DFT results

Q: What does scalar-relativistic LDA give for an isolated pair of neutral W and Au atoms (lowest electronic state found, relative to the separate atoms) (remark: not checked against measurements; lacks spin-orbit coupling, which matters here)?
A: The interaction energy (1.8 Å apart) is 4.202 eV, the interaction energy (2 Å apart) is -0.979 eV, the interaction energy (2.2 Å apart) is -2.913 eV and the interaction energy (2.4 Å apart) is -3.399 eV.

Task: estimate the LAK + Boltzmann transport with a constant mean free path result for Re₇B₃ in P6₃mc (r2SCAN structure) (remark: not checked against measurements).
Answer: transverse orbital magnetoresistance Δρ/ρ (averaged over three axes, with field times mean free path at 100 T nm) 1.9 %, transverse orbital magnetoresistance Δρ/ρ (averaged over three axes, with field times mean free path at 1000 T nm) 47 %, longitudinal orbital magnetoresistance Δρ/ρ (averaged over three axes, with field times mean free path at 100 T nm) 0.67 % and longitudinal orbital magnetoresistance Δρ/ρ (averaged over three axes, with field times mean free path at 1000 T nm) 13 %

Task: estimate the DD-PBE0 on HSE06 geometries result for interstitial H next to interstitial O in β-Si3N4 in P63/m (charge 0, spin 1/2, about C1 symmetry, nucleus: Si with 4 N at 1.73 to 1.74 Å, 2.96 Å from the atom with the most spin) (remark: this charge is never the stable one; the isotropic part lacks core polarization).
Answer: isotropic ²⁹Si hyperfine coupling a -2.07 MHz and axial ²⁹Si hyperfine coupling b (A∥ = a + 2b) -0.47 MHz

Task: estimate the rev-vdW-DF2 result for the reaction SiClOC(CH3)(CHC(CH3)(O))* → acac* + SiCl* on Ni/Si-terminated NiSi(010) (axes b < a < c) (acac: acetylacetonate).
Answer: O-Si distance in the transition state (breaking bond) 2.27 Å, magnitude of the transition state's imaginary frequency (rigid slab) 47 cm-1, net Bader charge on the adsorbate in the transition state -1.86 e and zero-point correction to the forward barrier -0.01 eV

Task: estimate the r2SCAN+rVV10 result for SiMe3F adsorbed on Si0.5Ge0.5(100)-(2×1), with one H on each dimer atom (coverage 0.82 per nm², intact) (remark: not checked against measurements; one random arrangement of the alloy).
Answer: adsorption energy (negative if bound) -0.34 eV

Q: What does ωB97M-V//ωB97X-D3(BJ) give for the breakup of the free negative ion IF₆⁻ into IF₅⁻ and F fragments (remark: not checked against measurements)?
A: The dissociation energy at 0 K is 3.70 eV.

Task: estimate the r2SCAN + SOC result for Hf₃P₂ in Pnma (r2SCAN structure, axes b < c < a).
Answer: product ρλ of resistivity and mean free path (constant mean free path, along a) 32.1 ×10⁻¹⁶ Ω m², product ρλ of resistivity and mean free path (constant mean free path, along b) 32.5 ×10⁻¹⁶ Ω m², product ρλ of resistivity and mean free path (constant mean free path, along c) 30.8 ×10⁻¹⁶ Ω m² and product ρλ of resistivity and mean free path (constant mean free path, from the conductivity's mean over directions) 31.8 ×10⁻¹⁶ Ω m²

Q: What does HSE06 ΔSCF on r2SCAN geometries give for P on Ge's site next to interstitial O in diamond-cubic Ge in Fd-3m (at the measured lattice, charge +1, atom: Ge with 1 O at 1.84 Å and 3 Ge at 2.42 to 2.43 Å, 1.8 Å from the defect) (remark: such values missed their lab check; one k-point can split like atoms by about 0.3 eV; it made Ge-O's shifts about four times too small)?
A: The core-level Ge 2p binding-energy shift (relative to the perfect crystal) is 0.77 eV.

Q: What does ωB97M-V//ωB97X-D3(BJ) give for gaseous GeCl3(NCO) (name: trichloro(isocyanato)germane)?
A: The N 2p share of the orbital emptied by vertical ionization is 52 %, the O 2p share of the orbital emptied by vertical ionization is 30 %, the Cl 3p share of the orbital emptied by vertical ionization is 15 % and the root-mean-square radius of the orbital emptied by vertical ionization is 1.9 Å.

Q: What does r²SCAN give for the Ta-terminated rock-salt TaN(111) / bcc W(110) junction (listed from the bottom up, matched at 5:6 surface cells, strained by up to 1%, each crystal's close-packed rows turned from the last one's by 19°) (remark: this method missed its lab check; an idealized interface)?
A: The work of adhesion (between the lower TaN and the upper W) is 5.54 J/m².

Q: What does HSE06 + Boltzmann transport with a constant mean free path give for BaSn₅ in P6/mmm (r2SCAN structure) (remark: the same calculation in r2SCAN missed its lab check; so anisotropic that a polycrystal's value can lie far from the mean)?
A: The apparent carrier density from the size of the mean Hall coefficient at 295 K is 9.56 ×10²² cm⁻³ and the Hall mobility at 295 K per nm of mean free path is 0.504 cm²/(V s).

Task: estimate the HSE06 on r2SCAN+rVV10 geometries result for the 8-formula-unit cell of α-PbO₂-phase TiO₂ containing 2 Al and 2 Ta in place of Ti atoms (lowest arrangement found, stress-free) (remark: the same calculation in r2SCAN+rVV10 missed its lab check; these methods wrongly put other TiO2 phases below rutile; the α-PbO2-type cell's phonons weren't tested).
Answer: energy relative to the rutile phase -37.6 meV per formula unit